{"formula": "monoclinic HfO2", "sg": "P21/c", "case": "Mn on Hf's site, net spin 3 μB at charge 0 and 4 μB at charge -1", "xc": "HISS", "remark": "such barriers missed their lab check, and real ones can be far lower", "Marcus capture barrier (electron capture at charge 0) [eV]": 1.69}
{"formula": "4H-SiC", "sg": "P63mc, no. 186", "case": "Se incorporated on the C sublattice, hexagonal C site, spin moment 1 μB in charge state +1 and 0 μB in charge state 0", "xc": "HISS", "remark": "such barriers missed their lab check, and real ones can be far lower", "Marcus capture barrier (electron capture at charge +1) [eV]": 0.00}
{"formula": "zinc-blende GaAs", "sg": "F-43m", "case": "Si on Ga's site next to a vacancy of As, net spin 1 μB at charge +1 and 0 μB at charge 0", "xc": "r2SCAN meta-GGA", "remark": "one charge is never the lowest (negative U); such barriers missed their lab check, and real ones can be far lower", "Marcus capture barrier (electron capture at charge +1) [eV]": 0.35, "classical capture barrier from the configuration-coordinate curves (hole capture at charge 0) [eV]": 0.01, "Marcus capture barrier (hole capture at charge 0) [eV]": 0.01}
{"formula": "alpha-quartz SiO2", "sg": "P3221, no. 154", "case": "Ir incorporated on the Si sublattice, M_tot = 2 μ_B at q = -1, M_tot = 1 μ_B at q = -2", "xc": "DD-r2SCAN", "remark": "such barriers missed their lab check, and real ones can be far lower", "Marcus capture barrier (electron capture at charge -1) [eV]": 0.27}
{"formula": "wurtzite GaN", "sg": "P63mc, no. 186", "case": "Re incorporated on the Ga sublattice, M_tot = 2 μ_B at q = +2, M_tot = 1 μ_B at q = +1", "xc": "HISS", "remark": "such barriers missed their lab check, and real ones can be far lower", "Marcus capture barrier (electron capture at charge +2) [eV]": 0.51, "classical capture barrier from the configuration-coordinate curves (hole capture at charge +1) [eV]": 1.16, "Marcus capture barrier (hole capture at charge +1) [eV]": 1.10}
{"formula": "beta-Si3N4", "case": "Mg incorporated on the Si sublattice, M_tot = 1 μ_B at q = -1, M_tot = 0 μ_B at q = -2", "xc": "HSE06 hybrid DFT", "remark": "such barriers missed their lab check, and real ones can be far lower", "Marcus capture barrier (hole capture at charge -2) [eV]": 0.09}
{"formula": "3C-GaP", "case": "Tc incorporated on the Ga sublattice, M_tot = 0 μ_B at q = 0, M_tot = 1 μ_B at q = -1", "xc": "DD-r2SCAN", "remark": "such barriers missed their lab check, and real ones can be far lower", "Marcus capture barrier (electron capture at charge 0) [eV]": 0.28}
{"formula": "c-Si", "case": "H interstitial paired with a substitutional Au atom, M_tot = 2 μ_B at q = 0, M_tot = 1 μ_B at q = -1", "xc": "HSE06 hybrid DFT", "remark": "the spin is unsure; one vibration describes it poorly; such barriers missed their lab check, and real ones can be far lower", "Marcus capture barrier (electron capture at charge 0) [eV]": 0.15}
{"formula": "beta-Ga2O3", "case": "Ga vacancy, Ga site with O coordination number 4 and average bond distance 1.84 Å, supercell moment 1 μB for charge -2, 0 μB for charge -3, metastable atomic arrangement for charge -3", "xc": "DD-r2SCAN", "remark": "one charge is never the lowest (negative U); an unsure charge correction; the host also self-traps holes; such barriers missed their lab check, and real ones can be far lower", "Marcus capture barrier (hole capture at charge -3) [eV]": 0.63}
{"formula": "ordered Hf0.5Zr0.5O2", "sg": "Pc, no. 7", "case": "Pt incorporated on the Hf sublattice, M_tot = 1 μ_B at q = -5, M_tot = 0 μ_B at q = -6", "xc": "r2SCAN meta-GGA", "remark": "it has rearranged away from the named sites; one charge is never the lowest (negative U); an unsure charge correction; the host also self-traps holes; such barriers missed their lab check, and real ones can be far lower", "Marcus capture barrier (hole capture at charge -6) [eV]": 1.41}
{"formula": "cubic diamond (C)", "case": "substitutional Cu atom, M_tot = 2 μ_B at q = -1, M_tot = 1 μ_B at q = -2", "xc": "HSE06 hybrid DFT", "remark": "the carrier changes its orbital on the way; such barriers missed their lab check, and real ones can be far lower", "Marcus capture barrier (electron capture at charge -1) [eV]": 2.26}
{"formula": "α-Al2O3", "case": "Ir incorporated on the Al sublattice, M_tot = 2 μ_B at q = +2, M_tot = 1 μ_B at q = +1", "xc": "DD-r2SCAN", "remark": "such barriers missed their lab check, and real ones can be far lower", "Marcus capture barrier (hole capture at charge +1) [eV]": 0.17}